Computed values

[DFT (r2SCAN)] Ni3InGa3 in P-3m1, (0001) surface, no spin: E_surf = 0.47 J m-2
[r2SCAN+rVV10] GdIn17As6Se36 in P1: shear modulus = 11 GPa, Young's modulus E = 29 GPa
[DFT (r2SCAN)] TaMn2 in Fd-3m (remark: with spin-orbit coupling): formation energy with respect to competing phases = 43 meV per atom
[DD-r2SCANH with spin-orbit coupling] orthorhombic Cu₂Li₄SbP in No. 31: theoretical band gap = 1.14 eV